{"compound": "clean TiN(100)", "system": "bis(ethylcyclopentadienyl)ruthenium adsorbed on a full inhibitor layer of 2,2,6,6-tetramethyl-3,5-heptanedione (enol) (bound by Hthd → C11H19O2* + ½ H2; 1.7 per nm²), 1.78 nm² supercell", "method": "r2SCAN+rVV10", "remark": "not checked against measurements; its electronic state is in doubt", "non-dissociative adsorption energy (negative if bound) [eV]": -0.72}
{"compound": "distorted cubic TaN(100), bare", "system": "HfCl4 adsorbed on a full inhibitor layer of acetic acid (bound by AcOH → C2H3O2* + ½ H2; 5.2 per nm²), 1.54 nm² supercell", "method": "r2SCAN+rVV10", "remark": "not checked against measurements; its electronic state is in doubt; the ideal slab's distortion is peculiar to this cell", "non-dissociative adsorption energy (negative if bound) [eV]": -0.36}
{"compound": "non-crystalline HfO2 with 6.7 surface OH groups per square nanometer", "system": "bis(tert-butylimido)bis(dimethylamido)molybdenum adsorbed, 2.39 nm² supercell", "method": "rev-vdW-DF2//r2SCAN+rVV10", "remark": "not checked against measurements; one patch of a glass that a learned potential made", "non-dissociative adsorption energy (negative if bound) [eV]": -1.23}
{"compound": "bare (111) face of copper", "system": "(cyclopentadienyl)tris(dimethylamido)hafnium adsorbed on a full inhibitor layer of isopropanol (bound by iPrOH → C3H7O* + ½ H2; 3.4 per nm²), 1.48 nm² supercell", "method": "rev-vdW-DF2//r2SCAN+rVV10", "remark": "not checked against measurements", "non-dissociative adsorption energy (negative if bound) [eV]": -0.58}